Calculated properties

Q: What does hybrid DFT (HSE06) give for aluminum at the indium position in chalcopyrite InGaSb2 (sublattice concentration 1/8) (remark: doubtful: it includes the strain energy of another functional's geometry)?
A: The substitution energy is -0.1 eV.

Task: estimate the hybrid DFT (HSE06) result for aluminum at the zinc position in ZnIn3AsTe4 (space group No. 1) (sublattice concentration 1/4) (remark: doubtful: it includes the strain energy of another functional's geometry).
Answer: substitution energy 0.7 eV

Task: estimate the PET-MAD-S 1.6+D3(BJ) (machine-learned potential) result for Zn substituting for Hg (site 1 of 2) in CuHg2BS4 (space group I-4) (1 in 8).
Answer: substitution energy -1.5 eV

Q: What does PET-OMat-S (machine-learned potential) give for gold at the magnesium position (4-fold site) in β′-Mg9Si5 (sublattice concentration 1/18)?
A: The substitution energy is -0.3 eV.

Q: What does AM05 give for manganese at the cobalt position (6-fold site) in Co2Al5 (space group No. 194) (sublattice concentration 1/8) (remark: doubtful: it includes the strain energy of another functional's geometry)?
A: The substitution energy is 1.7 eV.

Task: estimate the AM05 result for Cu substituting for Ni in Mg2Ni3As (space group R-3m) (1 in 12) (remark: doubtful: it includes the strain energy of another functional's geometry).
Answer: substitution energy 0.5 eV

Q: What does DFT-PBEsol give for silver at the gold position (7-fold site) in Au3Sn2Sb2 (space group No. 12) (sublattice concentration 1/12)?
A: The substitution energy is 0.4 eV.

Q: What does r2SCAN+SOC give for lutetium at the yttrium position in tetragonal yttrium dicarbide (space group No. 139) (sublattice concentration 1/8)?
A: The substitution energy is 0.2 eV.